Calculated properties

crystal  space group  case  method  remark  result
YTi5Al4  P4/mmm  constrained to the YSc5Al4 lattice  GGA-PBEsol  -  density of states within about 0.2 eV of the Fermi level 1.503 states/eV per atom; spin polarisation near the Fermi level 9.78 %; largest spin moment on one atom 0.765 μB
Cu2NiPbO4  P2/m  -  r²SCAN  not the ground state  largest spin moment on one atom 1.656 μB